DFT results

compound & symmetry & method & remark & mean distance from the Bi site to its 6 nearest neighbours [Å] \\
\hline
BiScN$_2$ & C2/m, No. 12 & DFT (PBEsol) & - & 2.509 \\
ordered Bi$_2$Se$_{1.5}$Te$_{1.5}$ & C2, No. 5 & DFT (PBEsol) & - & 3.112 \\
BiSc6InN8 & C2/m & DFT (PBEsol) & - & 2.365 \\
TaNb$_5$Bi$_6$ & Cm, No. 8 & r2SCAN meta-GGA & - & 2.881 \\
Ta$_2$Nb$_2$AsBi$_3$ & C2, No. 5 & DFT-LDA & - & 2.812 \\
ordered Mg$_2$BiBr$_{0.5}$Cl$_{0.5}$ & P2/m, No. 10 & DFT (PBE) & doubtful: the cells may differ in a second way, such as a distortion that only some of them made, so their differences needn't come from the stated change & 2.940 \\
BiScAl$_2$O$_6$ & P2$_1$/c, No. 14 & DFT (PBEsol) & - & 2.433 \\
Bi$_6$Se$_2$Te$_7$ & C2/m, No. 12 & r2SCAN+D3(BJ) & - & 3.123 \\